Simulation summary

With GGA-PBEsol, we obtain for strontium-doped tetragonal Hf0.5Zr0.5O2 (space group P42/nmc) with Sr on 3.12% of its cation sites and compensating vacancies on 1.56% of its O sites (clamped to the polar phase's (111) plane at 0% biaxial strain, in its own lowest orientation, one quasi-random Zr16Hf15SrO63 cell) (remark: not checked against measurements) a calculated energy gap (counting any defect levels) of 4.03 eV. Calculations on cubic zinc-blende Al0.67Sc0.33N with 8.33% of the cations substituted by Ga (stress-free, one quasi-random Al28Sc16Ga4N48 cell) with r²SCAN (remark: the same calculation in HSE06 missed its lab check) yield a calculated energy gap (counting any defect levels) of 3.33 eV. Calculations on monoclinic (P21/c) ZrO2 with Ba on 3.12% of the cation sites and compensating vacancies on 1.56% of the O sites (clamped to the polar phase's (001) plane at -3% biaxial strain, in its own lowest orientation, one quasi-random Zr31BaO63 cell) with HSE06 on r2SCAN+rVV10 geometries (remark: not checked against measurements) yield a calculated energy gap (counting any defect levels) of 5.27 eV. With GGA-PBEsol, we obtain for polar orthorhombic (Pca21) ZrO2 with Sc on 6.25% of the cation sites and compensating vacancies on 1.56% of the O sites (clamped to the polar phase's (001) plane at +2% biaxial strain, in its own lowest orientation, one quasi-random Zr30Sc2O63 cell) (remark: not checked against measurements) a calculated energy gap (counting any defect levels) of 3.45 eV. Calculations on Ca-doped SrZrO3 perovskite (6 Ca replacing Sr per 8 f.u.) (one quasi-random cell, stress-free, space group P21/m) with HSE06 on r2SCAN+rVV10 geometries (remark: not checked against measurements) yield a calculated energy gap of 5.62 eV. With HSE06 on r2SCAN+rVV10 geometries, we obtain for polar orthorhombic (Pca21) ZrO2 with Ni on 6.25% of the cation sites and compensating vacancies on 3.12% of the O sites (stress-free, one quasi-random Zr30Ni2O62 cell, uniform polarization reversal with oxygen crossing the cation planes, through Pbcm) a calculated energy gap (at the transition state) of 4.51 eV. Calculations on anatase-type TiO2 with Ti-site co-doping by 1 Al and 1 Ta per 16 formula units (lowest arrangement found, stress-free, space group Pmm2) with DD-PBE0 on r2SCAN+rVV10 geometries (remark: not checked against measurements) yield a calculated energy gap of 3.61 eV. With r²SCAN, we obtain for wurtzite AlN alloyed with B at 16.7% of the cation sites ((0001) film at -2% biaxial strain, one quasi-random Al40B8N48 cell) (remark: the same calculation in HSE06 missed its lab check) a calculated energy gap (counting any defect levels) of 4.73 eV. Calculations on monoclinic ZrO2, space group P21/c, with Gd on 6.25% and Ta on 6.25% of cation sites (stress-free, one quasi-random Zr28Gd2Ta2O64 cell) with r²SCAN (remark: not checked against measurements; 4f levels left out) yield a calculated energy gap (counting any defect levels) of 4.01 eV. With GGA-PBEsol, we obtain for polar orthorhombic (Pca21) Hf0.5Zr0.5O2 with Y on 6.25% of the cation sites, Ge on 3.12% of the cation sites and compensating vacancies on 1.56% of the O sites (stress-free, one quasi-random Zr15Hf14Y2GeO63 cell) (remark: not checked against measurements) a calculated energy gap (counting any defect levels) of 3.60 eV. With DFT-LDA, we obtain for a (111) superlattice of rock-salt SrO and BaO (2 and 1 cation planes in turn, stress-free, space group P-3m1) (remark: not checked against measurements) a calculated energy gap of 2.53 eV. Calculations on a 180° wall with an (010) wall plane in the polar o-phase (Pca2_1) of Hf0.5Zr0.5O2 (with the tetragonal pattern reversed and the polar layers in register, which is locally Pbca, cations ordered in planes that alternate along c, at -1% biaxial strain across the polar axis) with r2SCAN+rVV10 (remark: not checked against measurements) yield a calculated energy gap (of a single domain, on the supercell's k-mesh) of 4.53 eV, a calculated energy gap (with the walls, on the supercell's k-mesh) of 4.49 eV, a ΔE_VBM relative to a single domain of -0.01 eV and a conduction band edge relative to a single domain's of -0.05 eV. With r2SCAN+rVV10, we obtain for cubic zinc-blende Al0.75Sc0.25N with 12.5% of the cations substituted by La (stress-free, one quasi-random Al30Sc12La6N48 cell) (remark: the same calculation in HSE06 missed its lab check) a calculated energy gap (counting any defect levels) of 2.55 eV. Calculations on wurtzite-structure GaN with an overall cation-site Sc fraction of 33.3% and the dopants placed only in every other basal plane (stress-free, Ga32Sc16N48 cell) with HSE (remark: this method missed its lab check) yield a calculated energy gap (counting any defect levels) of 3.51 eV. With r2SCAN+rVV10, we obtain for polar orthorhombic (Pca21) HfO2 with Al on 12.5% of the cation sites and compensating vacancies on 3.12% of the O sites ((111) film at -2% biaxial strain, one quasi-random Hf28Al4O62 cell) (remark: not checked against measurements; a more distorted form of the stress-free polar phase is lower) a calculated energy gap (counting any defect levels) of 4.21 eV. Calculations on a (111)-oriented SrTiO3/BaTiO3 perovskite superlattice (1 and 3 cation planes in turn, stress-free, space group R3m) with GGA-PBEsol (remark: not checked against measurements) yield a calculated energy gap of 2.21 eV.